DFT results

bare monoclinic ZrO2(-111), C atom (in C5HF6O2; bonded to O and 2 C; one of 2 alike) of reacted hexafluoroacetylacetone (enol) (split into C5HF6O2 (on Zr) and H (on O)), coverage 0.75 per nm²
functional: r2SCAN ΔSCF on r2SCAN+rVV10 geometries
remark: not checked against measurements; other products may be lower; less sure, as electrons probably drifted into a level that the hole pulls down
core-level C 1s binding-energy shift (relative to C bonded to O and 2 C in gaseous Hhfac, a mean over 2 such atoms): -1.47 eV
final-state (screening) part of the C 1s shift (relative to C bonded to O and 2 C in gaseous Hhfac, a mean over 2 such atoms): -1.57 eV

Ru(0001), with a full layer of H in fcc hollows, C atom (in a molecule with no bond to the surface; bonded to 2 H and 2 C; one of 2 alike) of intact adsorbed trimethyl(pyrrolidino)silane, coverage 0.99 per nm²
functional: RPBE ΔSCF on r2SCAN+rVV10 geometries
remark: not checked against measurements
core-level C 1s binding-energy shift (relative to C bonded to 2 H and 2 C in gaseous SiMe3(NC4H8), after adding the adsorbate-free surface's work function): -1.14 eV

α-aluminum oxide (R-3c), complex of copper in an interstitial position and carbon substituting for oxygen (Cu_{i}–C_{O}), charge -1, atom: C with 4 Al at 1.86 to 1.95 Å and 1 Cu at 1.89 Å, part of the defect
functional: r2SCAN ΔSCF
remark: such values missed their lab check; less sure, as charge may have moved towards the hole
C 1s BE shift referenced to the carbon-on-aluminum defect with charge +1: -12.85 eV
final-state component of the C 1s CLS (vs. C_Al with q = +1): -0.75 eV

OCH3-functionalized α-cristobalite SiO2(101) (4.9 groups/nm²), C atom (in C2H6Ga; bonded to 3 H and Ga; one of 2 alike) of reacted GaMe3 (split into C2H6Ga (on O) and C2H6 (with CH3 from the slab, with no bond to the surface)), adsorbed at an areal density of 0.61/nm²
functional: HSE06 ΔSCF on r2SCAN+rVV10 geometries
remark: not checked against measurements; other products may be lower
ΔE_B(C 1s) relative to gas-phase TMGa (C bound to 3 H and Ga): -1.32 eV

aminated m-HfO2(001) (3.8 μ-NH2 nm⁻², 3.8 μ-OH nm⁻²), C atom (in C8H25HfN4; bonded to 3 H and N; one of 8 alike) of reacted Hf(NMe2)4 (turned into C8H25HfN4 (with H from the slab, on N and O)), adsorbed at an areal density of 0.95/nm²
functional: PBEsol ΔSCF on r2SCAN+rVV10 geometries
remark: not checked against measurements; the surface is metastable, as it has a lower form; other products may be lower
C 1s core-level shift (CLS) vs. C bonded to 3 H and N in gas-phase TDMAH, averaged over 8 such atoms: -1.35 eV

hydroxylated β-Ga2O3(010), with 5.8 terminal OH and 5.8 bridging OH per nm², C atom (in C8H26HfN4; bonded to 3 H and N; one of 8 alike) of reacted Hf(NMe2)4 (turned into C8H26HfN4 (with H2 from the slab, on O)), coverage 0.73 per nm²
functional: HSE06 ΔSCF on r2SCAN+rVV10 geometries
remark: not checked against measurements; other products may be lower
C 1s core-level shift (CLS) vs. C bonded to 3 H and N in gas-phase TDMAH, averaged over 8 such atoms: -0.06 eV

clean anatase TiO2(101) surface, C atom (bonded to 3 H and Al; C-Al 1.97 Å) of intact adsorbed AlMe2Cl, adsorbed at an areal density of 0.86/nm²
functional: HSE06 ΔSCF on r2SCAN+rVV10 geometries
remark: not checked against measurements
C 1s core-level shift with respect to C bound to 3 H and Al in gaseous dimethylaluminum chloride: -1.55 eV

AlN(0001), with three F for every four top Al atoms, C atom (bonded to 3 H and N; C-N 1.52 Å) of intact adsorbed SiMe3(NMe2), coverage 1.00 per nm²
functional: HSE06 ΔSCF on r2SCAN+rVV10 geometries
remark: not checked against measurements; the slab has an unscreened polarization field; a bond of the surface opens
C 1s BE shift referenced to C attached to 3 H and one N in TMSDMA vapor: -0.22 eV

hydroxylated w-ZnO(10-10), 3.0 OH_t + 3.0 OH_b + 3.0 H2O per nm², C atom (in C9H21O3Ti; bonded to 3 H and C; one of 6 alike) of the adsorbed product of the step O-H* + Ti(OiPr)4 → O-Ti(OiPr)3* + iPrOH, adsorbed at an areal density of 0.75/nm²
functional: r2SCAN ΔSCF on r2SCAN+rVV10 geometries
remark: not checked against measurements; the product may have lower forms
core-level C 1s binding-energy shift (relative to C bonded to 3 H and C in gaseous Ti(OiPr)4): -0.55 eV
initial-state part of the C 1s shift (relative to C bonded to 3 H and C in gaseous Ti(OiPr)4): 0.09 eV
final-state (screening) part of the C 1s shift (relative to C bonded to 3 H and C in gaseous Ti(OiPr)4): -0.64 eV

bare (0001) β-Si3N4, C atom (in C2H8NSi; bonded to 3 H and N; one of 2 alike) of reacted SiH3(NMe2) (split into C2H8NSi (on N and Si) and H (on Si)), adsorbed at an areal density of 0.67/nm²
functional: r2SCAN ΔSCF on r2SCAN+rVV10 geometries
remark: not checked against measurements; the surface is metastable, as it has a lower form; other products may be lower
core-level C 1s binding-energy shift (relative to C bonded to 3 H and N in gaseous SiH3(NMe2)): 0.26 eV
initial-state part of the C 1s shift (relative to C bonded to 3 H and N in gaseous SiH3(NMe2)): 1.60 eV
final-state (screening) part of the C 1s shift (relative to C bonded to 3 H and N in gaseous SiH3(NMe2)): -1.34 eV

bare TiN(100), C atom (bonded to H and 2 C; one of 5 alike) of intact adsorbed aniline, coverage 0.86 per nm²
functional: r2SCAN ΔSCF on r2SCAN+rVV10 geometries
remark: not checked against measurements
core-level C 1s binding-energy shift (relative to C bonded to H and 2 C in gaseous aniline, a mean over 5 such atoms, after adding the adsorbate-free surface's work function): -2.01 eV
initial-state part of the C 1s shift (relative to C bonded to H and 2 C in gaseous aniline, a mean over 5 such atoms, after adding the adsorbate-free surface's work function): 0.87 eV
final-state (screening) part of the C 1s shift (relative to C bonded to H and 2 C in gaseous aniline, a mean over 5 such atoms, after adding the adsorbate-free surface's work function): -2.88 eV

Si(100)-(2×1), with one OH and one H on each dimer, and every OH on the same side of the row, C atom (bonded to 3 H and O; one of 4 alike) of intact adsorbed Ti(OMe)4, coverage 0.85 per nm²
functional: r2SCAN ΔSCF on r2SCAN+rVV10 geometries
remark: not checked against measurements; the surface is metastable, as it has a lower form; at best metastable, as a reacted form is lower
core-level C 1s binding-energy shift (relative to C bonded to 3 H and O in gaseous Ti(OMe)4): -0.87 eV
initial-state part of the C 1s shift (relative to C bonded to 3 H and O in gaseous Ti(OMe)4): 0.08 eV
final-state (screening) part of the C 1s shift (relative to C bonded to 3 H and O in gaseous Ti(OMe)4): -0.95 eV